Calculated properties

[HSE06-D3//r²SCAN+rVV10] CoCp(CO)2 adsorbed on chlorinated monoclinic HfO2(-111), with 2.3 terminal Cl and 6.9 bridging Cl per nm², coverage 0.76 per nm², intact (remark: not checked against measurements): adsorption energy (negative if bound) = -0.66 eV